Simulation summary

| Compound | Space group | System | Functional | Result |
|---|---|---|---|---|
| CoNi3O4 | Cmmm | +1% uniaxial strain along [001] | HSEsol | highest spin magnetic moment among all atomic sites 2.626 Bohr magnetons |
| Ge8S3Se5 | P2/m | - | PET-OMAD-S (machine-learned potential) | arithmetic mean of the Voigt and Reuss shear moduli 33.86 GPa; E_VRH 86.32 GPa; ν (Hill average) 0.275; longitudinal sound velocity vl (polycrystalline) 4.490 km s⁻¹; vt (polycrystal) 2.502 km s⁻¹; ΘD (elastic) 302.7 K |
| AgCuCl2 | R3m | at 1.5 GPa | PBE | lattice parameter along the a axis 3.859 Å; cell parameter along the c axis 20.76 Å; ρ 4.507 g/cm3; average nearest-neighbor distance 2.360 Å |
| La2AgZnSb4 | P-4m2 | - | LAK | mean density of states in a window of roughly ±0.2 eV centred on EF 0.175 states/eV per atom |